r2SCAN with semicore states predicts that a Zn atom (bonded to 4 O at 1.92 to 2.04 Å) in InGaZnO4 with an amorphous structure (defect-free, melt-quenched sample 3) (remark: such values missed their lab check; a learned potential made the glass) has a zinc-67 quadrupolar coupling C_Q of 18.7 MHz.
r2SCAN meta-GGA predicts that a Zn atom (bonded to 4 O; 3.90 Å from the defect) (the higher in coupling of 2 such) at an O vacancy holding one H (charge -1; as H on metal; the missing O was bonded to 1 In and 3 Zn; nearest metals Zn at 1.5 Å, Zn at 2.0 Å, Zn at 2.1 Å, In at 2.1 Å and In at 3.5 Å) in amorphous In-Zn-O with In:Zn = 1:3 (remark: such values missed their lab check; a learned potential made the glass; it may ionize in a larger cell; metals trap two of the electrons, and in HSE06 such forms are almost never as stable as charge +1) has a zinc-67 quadrupolar coupling C_Q of 20.5 MHz and an EFG tensor asymmetry of 0.41.